Calculated properties

Crystal	Case	Theory	Remark	Shortest bond from adsorbate Mo to surface Mo [Å]	Closest N(ads)–Mo(surf) contact [Å]	d_max(Mo-N) within the adsorbate [Å]	d_max(C-N) within the adsorbate [Å]
Mo(N(CH3)2)4 adsorbed on Mo(321) precovered with 5.4 CH3 per nm²	lateral cell area: 1.67 nm²	rev-vdW-DF2	the layer rearranges into a higher form than its reference, and a lower one may exist; the search may have missed a lower arrangement of the layer	2.48	2.16	2.25	1.48